Calculated properties

Within HSE, HKP (No. 1) (uniaxially strained by -3% along [100]) is found to have a calculated energy band gap of 2.61 eV.
Ba2N5Zr2 (No. 123) was studied in GGA-PBEsol, where its N(E) within ~0.2 eV of E_F equals 0.665 states/eV per atom, its G_VRH equals 38.87 GPa, its aggregate Young's modulus Y (VRH) equals 104.4 GPa, its elastic constant C11 equals 182.0 GPa, its elastic constant C12 equals 96.94 GPa and its elastic constant C13 equals 77.77 GPa.
BiInTe3 (No. 160) was studied in rVV10, where its mean atomic volume equals 34.4 Å³/atom.
Within optB86b-vdW, B2CoFe (No. 38) ((100) in-plane biaxial strain of +1%) is found to have a N(E) within ~0.2 eV of E_F of 0.657 states/eV per atom, an average Fermi velocity of 2.059 10⁵ m/s, a spin polarization ratio near the Fermi energy of -30.14 % and a largest atomic spin magnetic moment of 0.905 Bohr magnetons.